First-principles data

BaCu2S2 [I4/mmm] | hybrid DFT (HSE06) | ΔEf -1.1 eV/atom
LuB3C3 [Pm-3n] | DFT (r2SCAN) | atomic volume 8 Å³ per atom
TiCsTe2 [C2/c] | DFT (r2SCAN) (remark: the magnetic order is undecided) | maximum magnetic moment on an individual atom 0.90 μ_B | magnetic polarization J 0.07 T | magnetic energy difference ΔE = E_other − EFM (lowest-energy other order) 0.0 meV per magnetic atom
Tl2HgO2 [C2/m] | r2SCAN+rVV10 | formation energy ΔEcp relative to the most competing phases 33 meV/atom
KRhF7 [R3] | DFT (r2SCAN) | maximum magnetic moment on an individual atom 1.12 μ_B | magnetic polarization J 0.26 T | magnetic energy difference ΔE = E_other − EFM (lowest-energy other order) 4 meV per magnetic atom
ferruccite (NaBF4) [Cmcm] | DFT (r2SCAN) | calculated direct gap Eg^dir 9.38 eV
In2BaPo4 [I422] | DFT (r2SCAN) | ΔEf -0.8 eV/atom
V2LiCl5 [C222_1] | r2SCAN+U+rVV10 | crystallographic density Dx 2.91 g/cm³
PdIr2Si [I4/mcm] | DFT (PBE) | atomic volume 14 Å³ per atom
NbLi3O4 [P-3m1] | DFT (r2SCAN) | ΔEf -2.6 eV/atom
NbI2Cl2 [Immm] | r2SCAN+rVV10 | crystallographic density Dx 4.60 g/cm³ | formation energy ΔEcp relative to the most competing phases -21 meV/atom | crystal binding energy relative to isolated atoms 3.58 eV/atom
FeAu3Cl6 [P-31m] | r2SCAN+U+rVV10 | crystallographic density Dx 6.54 g/cm³ | formation energy ΔEcp relative to the most competing phases 133 meV/atom
TcSi2 [Fm-3m] | DFT (r2SCAN) | ΔEf 0.1 eV/atom
RhSiTe3 [R-3] | r2SCAN+rVV10 | atomic volume 26 Å³ per atom
α-ZrNI | hybrid DFT (HSE06) | calculated direct gap Eg^dir 2.19 eV
C10H10O2S2 [P-1] | r2SCAN+D4 | ΔEf -0.1 eV/atom
MnBr2 [Cm] | r2SCAN+rVV10 | crystallographic density Dx 4.38 g/cm³ | formation energy ΔEcp relative to the most competing phases 48 meV/atom | crystal binding energy relative to isolated atoms 3.31 eV/atom; vs expt.: MnBr2 (P-3m1): density 4.385 g/cm³ (298 K, specific gravity 25/4 C), cohesive energy 209.4 kcal/mol (experimental atomization energy per formula unit)
Ni2LuSi2 [P4/nmm], non-spin-polarized | DFT (r2SCAN) | crystallographic density Dx 8.19 g/cm³ | crystal binding energy relative to isolated atoms 5.44 eV/atom | density of states at the Fermi level 0.471 per eV per atom
YRbO2 [R-3m] | r2SCAN+rVV10 | net magnetic moment μ 0.0 μB/atom
PaO [Fm-3m] | DFT (r2SCAN) | maximum magnetic moment on an individual atom 0.35 μ_B | magnetic polarization J 0.20 T | abs(P(EF)) 74 % | magnetic energy difference ΔE = E_other − EFM (lowest-energy other order) 19 meV per magnetic atom
Pd3Br2Cl4 [C2/m] | hybrid DFT (HSE06) | calculated direct gap Eg^dir 2.22 eV
Co2O3 [P-1] | r2SCAN+U | maximum magnetic moment on an individual atom 2.98 μ_B | magnetic polarization J 0.00 T | magnetic energy difference ΔE = E_other − EFM (lowest-energy other order) -22 meV per magnetic atom
AuLi2O2 [I4/mmm] | DFT (r2SCAN) | atomic volume 10 Å³ per atom
Th3Li2Sb2O4 [I4/mmm] | DFT (PBEsol) | calculated direct gap Eg^dir 0.36 eV